Calculated properties

## BaZn$_{2}$Al$_{3}$ (P6/mmm, hexagonal)
r2SCAN meta-GGA results
EFG tensor eigenvalue V$_{zz}$ for Ba: 3.88 ×10²¹ V/m²
asymmetry parameter of the electric field gradient at Ba: 0.00
absolute value of the nuclear quadrupole coupling constant of barium: 22.1 MHz
highest-frequency Ba NQR line: 11.1 MHz
EFG tensor eigenvalue V$_{zz}$ for Zn: -4.51 ×10²¹ V/m²
asymmetry parameter of the electric field gradient at Zn: 0.00

## Sr2IrN (P4/mmm)
r2SCAN+rVV10 results
EFG tensor eigenvalue V$_{zz}$ for Sr: -13.0 ×10²¹ V/m²
asymmetry parameter of the electric field gradient at Sr: 0.65
absolute value of the nuclear quadrupole coupling constant of strontium: 95.8 MHz
highest-frequency Sr NQR line: 15.4 MHz
EFG tensor eigenvalue V$_{zz}$ for N: -3.94 ×10²¹ V/m²
asymmetry parameter of the electric field gradient at N: 0.00

## Sr$_{3}$Au$_{4}$In$_{2}$Ga$_{2}$ (P-3m1, trigonal)
r2SCAN meta-GGA results
EFG tensor eigenvalue V$_{zz}$ for Ga: 11.8 ×10²¹ V/m²
asymmetry parameter of the electric field gradient at Ga: 0.00
absolute value of the nuclear quadrupole coupling constant of gallium: 48.7 MHz
highest-frequency Ga NQR line: 24.3 MHz

## Na$_{3}$LaAc$_{2}$S$_{6}$ (C2/m, monoclinic)
r2SCAN+rVV10 results
EFG tensor eigenvalue V$_{zz}$ for La: 4.83 ×10²¹ V/m²
asymmetry parameter of the electric field gradient at La: 0.21
absolute value of the nuclear quadrupole coupling constant of lanthanum: 24.1 MHz
highest-frequency La NQR line: 5.13 MHz
EFG tensor eigenvalue V$_{zz}$ for Ac: 11.4 ×10²¹ V/m²
asymmetry parameter of the electric field gradient at Ac: 0.21

## Sr$_{5}$MnN$_{5}$ (C2/m, monoclinic)
r2SCAN meta-GGA results
EFG tensor eigenvalue V$_{zz}$ for Mn: 3.79 ×10²¹ V/m²
asymmetry parameter of the electric field gradient at Mn: 0.85
absolute value of the nuclear quadrupole coupling constant of manganese: 30.3 MHz
highest-frequency Mn NQR line: 8.19 MHz

## ZrRh$_{6}$Si$_{4}$ (P-6m2, hexagonal)
r2SCAN meta-GGA results
EFG tensor eigenvalue V$_{zz}$ for Zr: -4.92 ×10²¹ V/m²
asymmetry parameter of the electric field gradient at Zr: 0.00
absolute value of the nuclear quadrupole coupling constant of zirconium: 20.9 MHz
highest-frequency Zr NQR line: 6.28 MHz

## Mg$_{8}$Au$_{2}$Ga (Immm, orthorhombic)
r2SCAN meta-GGA results
EFG tensor eigenvalue V$_{zz}$ for Ga: -3.16 ×10²¹ V/m²
asymmetry parameter of the electric field gradient at Ga: 0.31
absolute value of the nuclear quadrupole coupling constant of gallium: 13.1 MHz
highest-frequency Ga NQR line: 6.63 MHz

## NZP-type RbZr$_{2}$(PO$_{4}$)$_{3}$
r2SCAN meta-GGA results
EFG tensor eigenvalue V$_{zz}$ for Rb: -6.51 ×10²¹ V/m²
asymmetry parameter of the electric field gradient at Rb: 0.00
absolute value of the nuclear quadrupole coupling constant of rubidium: 21.0 MHz
highest-frequency Rb NQR line: 10.5 MHz
EFG tensor eigenvalue V$_{zz}$ for Zr: -2.38 ×10²¹ V/m²
asymmetry parameter of the electric field gradient at Zr: 0.00

## Fr$_{2}$TlBr$_{3}$ (C2/m, monoclinic)
r2SCAN+rVV10 results
EFG tensor eigenvalue V$_{zz}$ for Tl: 1.50 ×10²¹ V/m²
asymmetry parameter of the electric field gradient at Tl: 0.56

## Sr$_{6}$Mn$_{2}$RuO$_{12}$ (C2/m, monoclinic)
r2SCAN+U results
EFG tensor eigenvalue V$_{zz}$ for Mn: 1.23 ×10²¹ V/m²
asymmetry parameter of the electric field gradient at Mn: 0.12
absolute value of the nuclear quadrupole coupling constant of manganese: 9.80 MHz
highest-frequency Mn NQR line: 2.93 MHz
EFG tensor eigenvalue V$_{zz}$ for Ru: -0.46 ×10²¹ V/m²
asymmetry parameter of the electric field gradient at Ru: 0.99

## Ba2CuAu3Sb4 (P-4m2)
r2SCAN+rVV10 results
EFG tensor eigenvalue V$_{zz}$ for Ba: 2.28 ×10²¹ V/m²
asymmetry parameter of the electric field gradient at Ba: 0.29
absolute value of the nuclear quadrupole coupling constant of barium: 13.0 MHz
highest-frequency Ba NQR line: 6.60 MHz
EFG tensor eigenvalue V$_{zz}$ for Cu: -0.70 ×10²¹ V/m²
asymmetry parameter of the electric field gradient at Cu: 0.00

## SrNiRhAl$_{5}$ (Imm2, orthorhombic)
r2SCAN meta-GGA results
EFG tensor eigenvalue V$_{zz}$ for Sr: 6.52 ×10²¹ V/m²
asymmetry parameter of the electric field gradient at Sr: 0.18
absolute value of the nuclear quadrupole coupling constant of strontium: 48.1 MHz
highest-frequency Sr NQR line: 7.99 MHz
EFG tensor eigenvalue V$_{zz}$ for Ni: -1.82 ×10²¹ V/m²
asymmetry parameter of the electric field gradient at Ni: 0.68

## MgIn$_{3}$Sn$_{2}$ (Cmmm, orthorhombic)
r2SCAN meta-GGA results
EFG tensor eigenvalue V$_{zz}$ for Mg: 0.23 ×10²¹ V/m²
asymmetry parameter of the electric field gradient at Mg: 0.78
absolute value of the nuclear quadrupole coupling constant of magnesium: 1.12 MHz
highest-frequency Mg NQR line: 0.307 MHz
EFG tensor eigenvalue V$_{zz}$ for Sn: -4.34 ×10²¹ V/m²
asymmetry parameter of the electric field gradient at Sn: 0.30

## Mn$_{2}$FeSbO$_{6}$ (P2$_{1}$/c, monoclinic)
r2SCAN+U results
EFG tensor eigenvalue V$_{zz}$ for Sb: 2.22 ×10²¹ V/m²
asymmetry parameter of the electric field gradient at Sb: 0.50
absolute value of the nuclear quadrupole coupling constant of antimony: 29.2 MHz
highest-frequency Sb NQR line: 8.39 MHz

## Sr4Mg3Ga (P4/mmm)
r2SCAN meta-GGA results
EFG tensor eigenvalue V$_{zz}$ for Ga: -2.07 ×10²¹ V/m²
asymmetry parameter of the electric field gradient at Ga: 0.00
absolute value of the nuclear quadrupole coupling constant of gallium: 8.57 MHz
highest-frequency Ga NQR line: 4.29 MHz

## MgIr$_{2}$Zn$_{6}$ (R-3m, rhombohedral)
r2SCAN meta-GGA results
EFG tensor eigenvalue V$_{zz}$ for Mg: -4.02 ×10²¹ V/m²
asymmetry parameter of the electric field gradient at Mg: 0.00
absolute value of the nuclear quadrupole coupling constant of magnesium: 19.4 MHz
highest-frequency Mg NQR line: 5.81 MHz
EFG tensor eigenvalue V$_{zz}$ for Zn: 5.54 ×10²¹ V/m²
asymmetry parameter of the electric field gradient at Zn: 0.17

## CaSc$_{3}$Se$_{4}$ (Cmmm, orthorhombic)
r2SCAN meta-GGA results
EFG tensor eigenvalue V$_{zz}$ for Ca: 0.13 ×10²¹ V/m²
asymmetry parameter of the electric field gradient at Ca: 0.35
absolute value of the nuclear quadrupole coupling constant of calcium: 0.124 MHz
highest-frequency Ca NQR line: 0.026 MHz

## Cs$_{3}$ScBi$_{2}$ (Ibam, orthorhombic)
r2SCAN+rVV10 results
EFG tensor eigenvalue V$_{zz}$ for Sc: -1.86 ×10²¹ V/m²
asymmetry parameter of the electric field gradient at Sc: 0.49
absolute value of the nuclear quadrupole coupling constant of scandium: 9.92 MHz
highest-frequency Sc NQR line: 2.07 MHz
EFG tensor eigenvalue V$_{zz}$ for Bi: 13.9 ×10²¹ V/m²
asymmetry parameter of the electric field gradient at Bi: 0.43

## WMnCo (Imma)
r2SCAN meta-GGA results
EFG tensor eigenvalue V$_{zz}$ for Co: 2.02 ×10²¹ V/m²
asymmetry parameter of the electric field gradient at Co: 0.10
absolute value of the nuclear quadrupole coupling constant of cobalt: 20.5 MHz
highest-frequency Co NQR line: 4.38 MHz

## Pd$_{3}$Pt$_{4}$In (C2/m, monoclinic)
r2SCAN meta-GGA results
EFG tensor eigenvalue V$_{zz}$ for In: -1.10 ×10²¹ V/m²
asymmetry parameter of the electric field gradient at In: 0.05
absolute value of the nuclear quadrupole coupling constant of indium: 20.6 MHz
highest-frequency In NQR line: 3.43 MHz

## C$_{16}$H$_{12}$CdN$_{10}$S$_{2}$ (P-1, triclinic)
r2SCAN+rVV10 results
EFG tensor eigenvalue V$_{zz}$ for Cd: 8.72 ×10²¹ V/m²
asymmetry parameter of the electric field gradient at Cd: 0.54
EFG tensor eigenvalue V$_{zz}$ for S: 20.9 ×10²¹ V/m²
asymmetry parameter of the electric field gradient at S: 0.26
absolute value of the nuclear quadrupole coupling constant of sulfur: 35.0 MHz
highest-frequency S NQR line: 17.7 MHz

## CaMgAu4 (C2/m)
r2SCAN meta-GGA results
EFG tensor eigenvalue V$_{zz}$ for Ca: -0.80 ×10²¹ V/m²
asymmetry parameter of the electric field gradient at Ca: 0.13
absolute value of the nuclear quadrupole coupling constant of calcium: 0.792 MHz
highest-frequency Ca NQR line: 0.169 MHz
EFG tensor eigenvalue V$_{zz}$ for Mg: 0.14 ×10²¹ V/m²
asymmetry parameter of the electric field gradient at Mg: 0.76

## Ag$_{2}$MnCl$_{6}$ (R-3, rhombohedral)
r2SCAN+U+rVV10 results
EFG tensor eigenvalue V$_{zz}$ for Cl: 17.1 ×10²¹ V/m²
asymmetry parameter of the electric field gradient at Cl: 0.40
absolute value of the nuclear quadrupole coupling constant of chlorine: 33.9 MHz
highest-frequency Cl NQR line: 17.4 MHz

## Ag$_{3}$Al$_{2}$F$_{9}$ (R-3c, rhombohedral)
r2SCAN meta-GGA results
EFG tensor eigenvalue V$_{zz}$ for Ag: 1.04 ×10²¹ V/m²
asymmetry parameter of the electric field gradient at Ag: 0.96
EFG tensor eigenvalue V$_{zz}$ for Al: 1.04 ×10²¹ V/m²
asymmetry parameter of the electric field gradient at Al: 0.00
absolute value of the nuclear quadrupole coupling constant of aluminum: 3.70 MHz
highest-frequency Al NQR line: 1.11 MHz